- a-In–Ga–Zn–O with cation ratio In:Ga:Zn = 4:2:3, 12 non-hydroxyl O atoms (those within 4 Å of the defect) at interstitial H (charge +1; as a hydroxyl; nearest metals Zn at 2.3 Å, In at 2.4 Å, Ga at 2.5 Å, Zn at 2.7 Å and In at 3.0 Å): DFT (r2SCAN) (remark: not checked against measurements; a learned potential made the glass; includes a lasting rearrangement of the glass; without the cell's charged background, about 0.2 eV higher per unit of positive charge) average initial-state O 1s core-level binding energy shift relative to the same atoms in the defect-free structure 0.00 eV
- monoclinic HfO2 [P2_1/c], Na_{i} center, in the growth that favours it most, with chemical potentials relative to the elements of 0 eV for Na: r2SCAN with HSE06 band edges (remark: a lower state may be missing; not checked against measurements) energy of formation for net charge +1 with the electron chemical potential at the VBM -1.70 eV, formation energy with the Fermi level at midgap 1.14 eV
- wurtzite GaN with Zn on 25% of the cation sites and Nb on 12.5% of the cation sites, stress-free, one quasi-random Ga30Zn12Nb6N48 cell: DFT-PBEsol (remark: the same calculation in r2SCAN+rVV10 missed its lab check) ion-clamped dielectric constant perpendicular to c 6.95, ε∞,∥ 7.41
- gaseous PCl3, name: phosphorus trichloride: ωB97X-D3(BJ) harmonic vibrational frequency of mode 1 of 6 (ascending order) 193 1/cm, harmonic vibrational frequency of mode 2 of 6 (ascending order) 193 1/cm, harmonic vibrational frequency of mode 3 of 6 (ascending order) 268 1/cm, harmonic vibrational frequency of mode 4 of 6 (ascending order) 528 1/cm, harmonic vibrational frequency of mode 5 of 6 (ascending order) 528 1/cm, harmonic vibrational frequency of mode 6 of 6 (ascending order) 538 1/cm
- diamond cubic Si, Si_{i}-Sb_{Si} complex, charge 0, spin 1/2, about Cs symmetry, nucleus: Si with 4 Si at 2.33 to 2.40 Å, 3.21 Å from the atom with the most spin, mean of 2 alike: DD-PBE0 on HSE06 geometries (remark: the isotropic part lacks core polarization) A_iso(²⁹Si) -21.5 MHz, anisotropic HF interaction constant b for ²⁹Si (defined by A∥ = a + 2b) -1.05 MHz
- freestanding monolayer h-BN with Nb substituted at the B site: r2SCAN+rVV10 (remark: depends on the cell's size; not checked against measurements) E^f[X⁰] with bcc Nb and α-B as reference states 6.05 eV
- beta-Ga2O3 [C2/m], interstitial C, net spin 0 μB at charge +4 and 1 μB at charge +3: DD-r2SCAN (remark: one charge is never the lowest (negative U); from an extrapolated curve; such values missed their lab check) ΔE_rel at q = +3, initial geometry q = +4 1.98 eV, SHR in charge state +3, from the geometry of charge state +4 40
- GaEt3 adsorbed on bare Mo(110), coverage 0.89 per nm², intact: r2SCAN+rVV10 (remark: this method missed its lab check; at best metastable, as a reacted form is lower in r2SCAN+rVV10) adsorption energy, negative when adsorption is favourable -2.45 eV
- ionizing collision of an electron with a free SrO molecule yielding Sr + O⁺ + 2e: B2GP-PLYP-D3(BJ)//ωB97X-D3(BJ) (remark: not checked against measurements) 0 K thermochemical limit for the reaction 17.87 eV
- cubic Al [Fm-3m], cleavage along a (111) plane doped with V at Al sites, 3.63 V per nm² or 1 per 4 primitive cells of the plane, neutral cell, cut between atomic planes 2.30 Å apart: PBEsol on rescaled r2SCAN geometries (remark: not checked against measurements; may be of another magnetic state) relaxed W_sep (total for the two surfaces) 2.25 J/m2
- aqueous conversion of [Fe(C10H12N2O8)(H2O)]⁻ (pentagonal bipyramidal, sextet, ligand bound by 2 amine N and 4 carboxyl O) to [Fe(C10H12N2O8)]⁻ (octahedral, sextet, ligand bound by 2 amine N and 4 carboxyl O), balanced by liquid water; ligand, in any protonation state: ethylenediaminetetraacetate: r2SCAN-D4/SMD//B3LYP-D4 with no outer waters (remark: not checked against measurements; a ligand is largely a radical, so the oxidation state is only formal) standard-state Gibbs free energy change (25 °C) -3.9 kJ mol⁻¹
- Cu substituting for Al at the Al3Sc(111)/Ti-terminated TiN(111) coincidence interface, one solute atom per 0.87 nm², matched at 1:4 surface cells, rotated by 0°, TiN strained by -3.4% and -3.4%: DFT-PBEsol (remark: not checked against measurements; an idealized interface, with no sites tried inside the TiN) lowest segregation energy, referenced to a substitutional site in bulk Al3Sc (negative values favour segregation) 0.22 eV
- second transition state in the aqueous cleavage of the Si-O bond of Si(OH)3-OHf(OH)3 (a cluster model of a silicate of Hf) by HF2⁻, 3 further explicit waters, etchant at 1 mol/L, associative path; at this point: Si-O breaks: B3LYP-D4/C-PCM d(Si–O) for the bond to the leaving group 2.266 Å, abs(ν_imag) 147 1/cm
- gaseous CFI3, name: fluorotriiodomethane: B2GP-PLYP-D3(BJ)//ωB97X-D3(BJ) vertical ionization energy 9.08 eV
- gas-phase reaction Hf(CH3O)3Cp + Si(NH2)4 → Hf(NHSi(NH2)3)(CH3O)2Cp + CH3OH, second reactant: a molecular model of an amino group; surface modeled: silicon nitride: ωB97X-D3(BJ) d(Hf-O) for the reacting bond of reactant 1 1.94 Å, Mayer bond order (MBO) of the reactive Hf–O bond in the first reactant 1.02, q(Hf) (Hirshfeld, reactant 1) 0.73 e, reacting H-N bond distance in reactant 2 1.01 Å, Mayer bond order of the reacting H-N bond in the second reactant 0.95
- clean NiSi(010) (Pnma setting, b the shortest axis), surface Ni atom (bonded to 4 Si, and to O of the adsorbate; 0.1 Å above the adsorbate-free surface's top heavy atom) beside intact adsorbed CF3COOH, coverage 0.89 per nm²: r2SCAN ΔSCF on r2SCAN+rVV10 geometries (remark: its lab check passed, but had no case like this; the thin slab distorts; the surface is metastable, as it has a lower form; its calibration, in a metal, may not carry over; at best metastable, as a reacted form is lower) Ni 2p3/2 XPS peak position on a Fermi-referenced binding-energy scale calibrated with one measured line 852.78 eV
- gas-phase reaction Zr(N(CH3)2)4 + Si(NH2)4 → Zr(NHSi(NH2)3)(N(CH3)2)3 + HN(CH3)2, second reactant: a molecular model of an amino group; surface modeled: silicon nitride: ωB97X-D3(BJ) (remark: the new group bends back onto the metal, which a surface may not allow) entropy change of the reaction at 298 K and 1 bar 2.0 J/(mol K), reaction zero-point energy change ΔE_ZPE 3.5 kJ mol⁻¹
- α-AlF3(01-12), five-coordinated site, reaction AlBr2* + F* → Al vacancy + AlFBr2(g) at a top Al atom (originally bonded to 5 F), 1.92 nm² cell: ωB97M-V//r2SCAN+rVV10 (remark: not checked against measurements; a state may be metastable) energy change on desorption of the etch product 4.38 eV
- Mo(C6H6)(g) dissociating to Mo(g) and C6H6(g): B2GP-PLYP-D3(BJ)//ωB97X-D3(BJ) (remark: not checked against measurements) bond dissociation energy (BDE) at 0 K 1.55 eV
- polar orthorhombic (Pca21) ZrO2 with Zn on 3.12% of the cation sites and compensating vacancies on 1.56% of the O sites, (111) film at -2% biaxial strain, one quasi-random Zr31ZnO63 cell: DFT-PBEsol (remark: not checked against measurements) a 5.210 Å, unit-cell edge b 5.019 Å, lattice constant c 5.050 Å
- gas-phase reaction TaCl4(OtBu) → TaCl3(OtBu) + Cl: ωB97M(2)//PBE0-D3(BJ) bond dissociation enthalpy, ΔH_298 382.1 kJ mol⁻¹
- interstitial O at the Σ5 (210)[001] symmetric tilt grain boundary in fcc Cu, one O atom per 0.14 nm² of boundary, pulled along its normal at 0 K with the lateral lattice held, 30-site bicrystal 3.6 Å across at its narrowest with boundaries 12 Å apart, strain counted from the clean bicrystal's length, tension positive: DFT (r2SCAN) normal stress σ at a strain of 0% -5.9 GPa, normal stress σ at a strain of 3% 0.8 GPa
- the aqueous cleavage of the Si-O bond of Si(OH)3-OPO(OH)2 (a cluster model of phosphosilicate glass) by HF with H3O⁺, 3 further explicit waters, etchant at 1 mol/L, its parts already together, associative path: PBE0-D3(BJ)/SMD//B3LYP-D4 (remark: this method missed its lab check) Gibbs free energy barrier at 25 °C (largest rise from the reactants or any preceding minimum) 33.4 kJ mol⁻¹, common logarithm of the transition-state theory (TST) rate per bond per second with 1 molar pre-associated etchant at 25 °C 6.9
- F-43m SiGe host with boron incorporated at 3.12% of the germanium lattice positions (7.3×10²⁰ cm⁻³), ordered alloy, periodic array of neutral dopants, at the undoped r2SCAN lattice: DFT (r2SCAN) (remark: not checked against measurements) (E_VBM − EF)_SOC − (E_VBM − EF)_noSOC for the rigid-band pristine host with the same number of holes 0.055 eV